{"formula": "Hf(CO3)2", "sg": "Pa-3", "xc": "r²SCAN", "volume [Å³/atom]": 13.6}
{"formula": "Zn2WO4", "sg": "P4122", "xc": "r2SCAN+U", "volume [Å³/atom]": 11.3}